First-principles data

amorphous HfO₂ with 6.7 OH per nm², then with OH replaced by Cl at 1.7 per nm², recoil ejection of Cl from the surface, kick along the outward normal to the Cl atom, which has 2 Cl-Hf bonds to the surface and lies 2.32 Å below the highest atom, 1.19 nm² cell at 0 K by r²SCAN molecular dynamics (remark: not checked against measurements; a learned potential made the glass) => estimated residual outward kinetic energy of Cl after escape, for a recoil energy of 7.236 eV 0.49 eV, estimated residual outward kinetic energy of Cl after escape, for a recoil energy of 8.37 eV 1.64 eV
monolayer of MoS2, then modified (added Cl: 2.9 per nm²), recoil ejection of Cl from the surface, kick along the outward normal to the Cl atom, which has 2 Cl-Mo bonds to the surface and lies 4.29 Å below the highest atom, 1.40 nm² cell at 0 K by r²SCAN molecular dynamics (remark: not checked against measurements) => estimated residual outward kinetic energy of Cl after escape, for a recoil energy of 4.789 eV 0.16 eV, estimated residual outward kinetic energy of Cl after escape, for a recoil energy of 5.186 eV 0.70 eV